Computed values

Calculations on Cu₂ZrBr₆ [No. 148] with hybrid DFT (HSE06) yield a calculated E_gap of 2.55 eV.

Calculations on Sr₅NiPd₃Cu [No. 36] with DFT (r2SCAN) yield a calculated E_gap of 0.00 eV.

With DFT-PBEsol, we obtain for Hf₂SiAs₃ [No. 115] a calculated E_gap of 0.00 eV.

Calculations on half-Heusler ZrIrAs with hybrid DFT (HSE06) yield a calculated E_gap of 1.13 eV.